Calculated properties

surface reaction Mo(NH3)Cl4(ads) → Mo(NH3)Cl3(ads) + Cl(ads) on the Mo/N-terminated (001) plane of β-Mo2N by harmonic transition-state theory on RPBE//rev-vdW-DF2 → log10 of the rate constant of the forward reaction in s⁻¹ at 200 °C 7.5, log10 of the rate constant of the forward reaction in s⁻¹ at 300 °C 8.5, log10 of the rate constant of the forward reaction in s⁻¹ at 400 °C 9.1, log₁₀(k_−1/s⁻¹), reverse step, per site with θ = 1 for each reacting adsorbate, T = 300 °C 7.2